Calculated properties

Within ωB97M-V/C-PCM//B3LYP-D4, aqueous acid attack by H3O⁺ on cluster-modeled low-k organosilicate (Si(OH)3-CH3) with hydrolytic Si-C bond rupture (3 extra explicit H2O, [etchant] = 1 M, dissociative mechanism) (remark: this method missed its lab check; probably too high, as the hydronium must stay beside the bond) is found to have a Gibbs energy barrier at 25 °C (largest rise from the reactants or any minimum reached first) of 173.4 kJ/mol and a log10 of the Eyring rate per bond in s⁻¹ (25 °C, 1 mol/L of etchant) of -17.6. Within LC-ωPBE-D3(BJ)/SMD//B3LYP-D4, the oxidation of the Si–Ge bond in the SiGe cluster model Si(GeH3)F2-GeH3 by HO2⁻ in water (pathway other than the lowest located, oxidation via two or more elementary steps, 3 additional waters treated explicitly, 1 molar etchant) (remark: this method missed its lab check; rough, as a constrained structure stands in for a saddle; ωB97M-V's barriers for Ge and SiGe are far above those from measured etch rates) is found to have a Gibbs energy barrier at 25 °C (largest rise from the reactants or any minimum reached first) of 66.4 kJ/mol. Within DLPNO-CCSD(T)/CBS//B3LYP-D4 plus ωB97M-V/SMD solvation, the aqueous cleavage of the Al-O bond of [C2H8AlO8]⁺ (SMILES O=C1[O][Al+:1](<-[OH2])(<-[OH2])(<-[OH2])(<-[OH2:2])[O]C1=O, between its mapped atoms) by water (water exchange in pure water, 3 additional explicit water molecules) (remark: this method missed its lab check; ωB97M-V's barriers on metals are below measured ones) is found to have a Gibbs energy barrier at 25 °C (largest rise from the reactants or any minimum reached first) of 37.3 kJ/mol and a log10 of the Eyring rate per bond in s⁻¹ (25 °C, in pure water) of 6.3. Within ωB97M-V/C-PCM//B3LYP-D4, aqueous-phase Si–H bond breaking induced by HF2⁻ in the Si(GeH3)3–H cluster representing SiGe (3 additional explicit H₂O, etchant at 1 mol L⁻¹, associative reaction path) (remark: this method missed its lab check) is found to have a Gibbs energy barrier at 25 °C (largest rise from the reactants or any minimum reached first) of 93.4 kJ/mol and a log10 of the Eyring rate per bond in s⁻¹ (25 °C, 1 mol/L of etchant) of -3.6. the aqueous cleavage of the Si-Si bond of Si(SiH3)(OH)2-SiH3 (a cluster model of silicon) by water (helped by ethylenediamine) (3 further explicit waters, etchant at 1 mol/L, associative path) was studied in ωB97M-V/C-PCM//B3LYP-D4 (remark: this method missed its lab check), where its Gibbs energy barrier at 25 °C (largest rise from the reactants or any minimum reached first) equals 52.7 kJ/mol and its log10 of the Eyring rate per bond in s⁻¹ (25 °C, 1 mol/L of etchant) equals 3.6. the Ge–O bond-breaking reaction in aqueous HF2⁻ etching of SiGe oxide, modeled by the Ge(OH)3-OSiH3 cluster (3 additional explicit H₂O, etchant at 1 mol L⁻¹, associative reaction path) was studied in PBE0-D3(BJ)/SMD//B3LYP-D4 (remark: this method missed its lab check), where its Gibbs energy barrier at 25 °C (largest rise from the reactants or any minimum reached first) equals 36.7 kJ/mol and its log10 of the Eyring rate per bond in s⁻¹ (25 °C, 1 mol/L of etchant) equals 6.4. the wet-etch step in which aqueous HF breaks the Ge-O bond of GeH(GeH3)2-OH (a cluster representing germanium) (3 additional explicit H₂O, etchant at 1 mol L⁻¹, associative reaction path) was studied in r2SCAN-D4/SMD//B3LYP-D4 (remark: this method missed its lab check), where its Gibbs energy barrier at 25 °C (largest rise from the reactants or any minimum reached first) equals 54.7 kJ/mol and its log10 of the Eyring rate per bond in s⁻¹ (25 °C, 1 mol/L of etchant) equals 3.2. the aqueous cleavage of the Si-O bond of SiF2-O in the ring SiF2O(SiH2O)3 (a cluster model of SiO2) by HF2⁻ (3 additional explicit H₂O, etchant at 1 mol L⁻¹, associative reaction path) was studied in ωB97M-V/C-PCM//B3LYP-D4 (remark: this method missed its lab check), where its Gibbs energy barrier at 25 °C (largest rise from the reactants or any minimum reached first) equals 29.5 kJ/mol and its log10 of the Eyring rate per bond in s⁻¹ (25 °C, 1 mol/L of etchant) equals 7.6. Within r2SCAN-D4/SMD//B3LYP-D4, NH4⁺-assisted cleavage by F⁻ of the Si–O bond in a Si(OSiH3)2F-OSiH3 cluster representing SiO2 in water (reactants plus 3 explicit H2O, preformed etchant complex conc. 1 M, associative mechanism, alt. to lowest path found) (remark: this method missed its lab check) is found to have a Gibbs energy barrier at 25 °C (largest rise from the reactants or any minimum reached first) of 67.1 kJ/mol. Within DLPNO-CCSD(T)/CBS//B3LYP-D4 plus ωB97M-V/SMD solvation, the aqueous Si(OSiH3)F2-OSiH3 + HF + H3O⁺ reaction (Si–O cleavage, SiO2 cluster model) (extra explicit H2O: 3, etchant: 1 mol/L, preassociated, mechanism: associative) (remark: this method missed its lab check) is found to have a Gibbs energy barrier at 25 °C (largest rise from the reactants or any minimum reached first) of 59.3 kJ/mol and a log10 of the Eyring rate per bond in s⁻¹ (25 °C, 1 mol/L of preassociated etchant) of 2.4. Within r2SCAN-D4/SMD//B3LYP-D4, the aqueous cleavage of the Ga-O bond of Ga(OH)2(H2O)-OZn(OH)(H2O)2 (a cluster model of an oxide of In, Ga, Zn or Sn, such as IGZO or ITO) by H2O2 (keeping its O-O bond) (3 further explicit waters, etchant at 1 mol/L, a path on which the metal first binds the new group) (remark: this method missed its lab check; the metal has fewer neighbors than in many solids, so may react far more easily than its film; the metal may hold too few waters; ωB97M-V's barriers on metals are below measured ones; forms with a further bridge, which can be much lower, were left out) is found to have a Gibbs energy barrier at 25 °C (largest rise from the reactants or any minimum reached first) of 50.7 kJ/mol and a log10 of the Eyring rate per bond in s⁻¹ (25 °C, 1 mol/L of etchant) of 3.9. Within LC-ωPBE-D3(BJ)/SMD//B3LYP-D4, water attack on Ge(SiH3)F2–H (molecular model of SiGe) with Ge–H bond scission in the aqueous phase (neat H₂O, 3 added explicit H₂O, direct route other than the lowest-lying one located, no intermediate adduct) (remark: this method missed its lab check; ωB97M-V's barriers for Ge and SiGe are far above those from measured etch rates) is found to have a Gibbs energy barrier at 25 °C (largest rise from the reactants or any minimum reached first) of 124.2 kJ/mol. Si-N bond scission by aqueous HF in Si(NH2)2F-NHSiH3 (a model cluster for Si3N4) (6 additional explicit H₂O, etchant at 1 mol L⁻¹, associative reaction path) was studied in PBE0-D3(BJ)/SMD//B3LYP-D4 (remark: this method missed its lab check; probably overstates the barrier, as another protonated group would leave first; ωB97M-V's Si-N barriers are far below those from measured etch rates), where its Gibbs energy barrier at 25 °C (largest rise from the reactants or any minimum reached first) equals 58.2 kJ/mol and its log10 of the Eyring rate per bond in s⁻¹ (25 °C, 1 mol/L of etchant) equals 2.6. the aqueous cleavage of the Si-Si bond of Si(OSiH3)2(SiH3)-SiH3 (a cluster model of silicon under its native oxide) by water (in neat water with 3 additional explicit waters, direct route without adduct formation) was studied in ωB97M-V/SMD//B3LYP-D4 (remark: this method missed its lab check), where its Gibbs energy barrier at 25 °C (largest rise from the reactants or any minimum reached first) equals 89.9 kJ/mol and its log10 of the Eyring rate per bond in s⁻¹ (25 °C, in pure water) equals -3.0. Within ωB97M-V/C-PCM//B3LYP-D4, the aqueous-phase hydrolysis of the Si-O linkage by water in the Si(OH)3-OSi(OH)3 cluster representing SiO2 (associative route in pure H₂O, 4 explicit waters in addition to the reactants) (remark: this method missed its lab check) is found to have a Gibbs energy barrier at 25 °C (largest rise from the reactants or any minimum reached first) of 89.0 kJ/mol and a log10 of the Eyring rate per bond in s⁻¹ (25 °C, in pure water) of -2.8. Within ωB97M-V/C-PCM//B3LYP-D4, Si-N bond scission by aqueous H3PO4 in Si(NH2)(OH)2-NHSiH3 (a model cluster for Si3N4) (3 additional explicit H₂O, etchant at 1 mol L⁻¹, associative reaction path) (remark: this method missed its lab check; probably overstates the barrier, as another protonated group would leave first; ωB97M-V's Si-N barriers are far below those from measured etch rates) is found to have a Gibbs energy barrier at 25 °C (largest rise from the reactants or any minimum reached first) of 39.6 kJ/mol and a log10 of the Eyring rate per bond in s⁻¹ (25 °C, 1 mol/L of etchant) of 5.9.